DFT results

Ti8CN7 [Fm-3m] by DFT (r2SCAN) -> elastic shear modulus 202 GPa, Young's modulus 494 GPa
MgZn2Te3 [Cc] by Boltzmann equation in the hybrid HSE06 -> ratio of maximum to minimum directional lattice thermal conductivity at room temperature from the Boltzmann transport equation with HSE06 1.09, lattice thermal conductivity along the least conductive direction at room temperature (BTE, HSE06) 11.75 W/m·K, average phonon linewidth-to-frequency ratio at room temperature from the Boltzmann transport equation with HSE06 0.97 %, κ_l,avg (HSE06, T = 300 K) 12.11 W/m·K